Simulation summary

DFT-r2SCAN predicts that the cobalt boride Co2B (I4/mcm) has an interband ε2 (0.5 eV) of 70, an interband ε2 (0.75 eV) of 53, an interband ε2 (1 eV) of 35, an interband ε2 (1.25 eV) of 31, an interband ε2 (1.5 eV) of 27 and an interband ε2 (2 eV) of 21. DFT-r2SCAN predicts that TiNbPd (P-3m1) has an interband ε2 (0.5 eV) of 86, an interband ε2 (0.75 eV) of 63, an interband ε2 (1 eV) of 61, an interband ε2 (1.25 eV) of 54, an interband ε2 (1.5 eV) of 44 and an interband ε2 (2 eV) of 32. DFT-r2SCAN predicts that intermetallic CaYPd2Ga2 (P-3m1) has an interband ε2 (3 eV) of 5.9 and an interband ε2 (5 eV) of 5.9. DFT-r2SCAN gives WCoP2 (P63/mmc) an interband ε2 (0.5 eV) of 2.7, an interband ε2 (0.75 eV) of 8.4, an interband ε2 (1 eV) of 21, an interband ε2 (1.25 eV) of 21, an interband ε2 (1.5 eV) of 21 and an interband ε2 (2 eV) of 20. DFT-r2SCAN gives intermetallic ThTcAl (Pnma) an interband ε2 (0.5 eV) of 57, an interband ε2 (0.75 eV) of 59, an interband ε2 (1 eV) of 42, an interband ε2 (1.25 eV) of 28, an interband ε2 (1.5 eV) of 23 and an interband ε2 (2 eV) of 27. DFT-r2SCAN predicts that intermetallic Mg3In (Pmmm) has an interband ε2 (3 eV) of 4.4 and an interband ε2 (5 eV) of 0.85. DFT-r2SCAN predicts that NaTlN (C2/m) has an interband ε2 (3 eV) of 4.4 and an interband ε2 (5 eV) of 1.5. DFT-r2SCAN gives intermetallic Ag5Zn2Al (Pbam) an interband ε2 (0.5 eV) of 57, an interband ε2 (0.75 eV) of 32, an interband ε2 (1 eV) of 20, an interband ε2 (1.25 eV) of 10, an interband ε2 (1.5 eV) of 11 and an interband ε2 (2 eV) of 13. DFT-r2SCAN predicts that intermetallic MoCr (Imma) has an interband ε2 (0.5 eV) of 31, an interband ε2 (0.75 eV) of 23, an interband ε2 (1 eV) of 23, an interband ε2 (1.25 eV) of 31, an interband ε2 (1.5 eV) of 39 and an interband ε2 (2 eV) of 44. DFT-r2SCAN gives intermetallic LaMg2Pd2 (I4/mmm) an interband ε2 (0.5 eV) of 85, an interband ε2 (0.75 eV) of 74, an interband ε2 (1 eV) of 37, an interband ε2 (1.25 eV) of 20, an interband ε2 (1.5 eV) of 13 and an interband ε2 (2 eV) of 9.1. DFT-r2SCAN gives ordered IrSn0.5Si0.5 (Pmmn) an interband ε2 (3 eV) of 11 and an interband ε2 (5 eV) of 11. DFT-r2SCAN predicts that intermetallic La2Mg16Al (R3m) has an interband ε2 (3 eV) of 10 and an interband ε2 (5 eV) of 1.7. DFT-r2SCAN gives intermetallic Sr3Au3Zn8 (Immm) an interband ε2 (0.5 eV) of 116, an interband ε2 (0.75 eV) of 48, an interband ε2 (1 eV) of 30, an interband ε2 (1.25 eV) of 25, an interband ε2 (1.5 eV) of 22 and an interband ε2 (2 eV) of 14. DFT-r2SCAN predicts that intermetallic Hf2CoIr (Fm-3m) has an interband ε2 (3 eV) of 15 and an interband ε2 (5 eV) of 14. DFT-r2SCAN predicts that intermetallic Ni2Pd (Fd-3m) has an interband ε2 (3 eV) of 11 and an interband ε2 (5 eV) of 4.3. DFT-r2SCAN gives the sodium magnesium rhodium oxide Na2MgRhO4 (P2/m) an interband ε2 (3 eV) of 1.5 and an interband ε2 (5 eV) of 6.9. DFT-r2SCAN gives Mn3Ir (Pmmn) an interband ε2 (0.5 eV) of 59, an interband ε2 (0.75 eV) of 39, an interband ε2 (1 eV) of 41, an interband ε2 (1.25 eV) of 32, an interband ε2 (1.5 eV) of 28 and an interband ε2 (2 eV) of 22. DFT-r2SCAN predicts that 9R Na has an interband ε2 (0.5 eV) of 0.08, an interband ε2 (0.75 eV) of 0.19, an interband ε2 (1 eV) of 0.22, an interband ε2 (1.25 eV) of 0.18, an interband ε2 (1.5 eV) of 0.13 and an interband ε2 (2 eV) of 0.10. DFT-r2SCAN predicts that intermetallic ZrNbMn (I4mm) has an interband ε2 (0.5 eV) of 56, an interband ε2 (0.75 eV) of 59, an interband ε2 (1 eV) of 62, an interband ε2 (1.25 eV) of 49, an interband ε2 (1.5 eV) of 39 and an interband ε2 (2 eV) of 25. DFT-r2SCAN gives V2WAl (P4/mmm) an interband ε2 (3 eV) of 23 and an interband ε2 (5 eV) of 9.9. DFT-r2SCAN predicts that intermetallic Y2MgAg4Al3 (P-4m2) has an interband ε2 (0.5 eV) of 70, an interband ε2 (0.75 eV) of 35, an interband ε2 (1 eV) of 27, an interband ε2 (1.25 eV) of 17, an interband ε2 (1.5 eV) of 11 and an interband ε2 (2 eV) of 6.3. DFT-r2SCAN gives Ta3RuPt2 (Pmma) an interband ε2 (0.5 eV) of 91, an interband ε2 (0.75 eV) of 60, an interband ε2 (1 eV) of 45, an interband ε2 (1.25 eV) of 34, an interband ε2 (1.5 eV) of 33 and an interband ε2 (2 eV) of 27. DFT-r2SCAN gives Cu7Ge3 (C2/m) an interband ε2 (3 eV) of 11 and an interband ε2 (5 eV) of 8.7. DFT-r2SCAN predicts that RbAlSi (P4/nmm) has an interband ε2 (0.5 eV) of 0.45, an interband ε2 (0.75 eV) of 1.1, an interband ε2 (1 eV) of 3.0, an interband ε2 (1.25 eV) of 6.6, an interband ε2 (1.5 eV) of 3.8 and an interband ε2 (2 eV) of 7.7.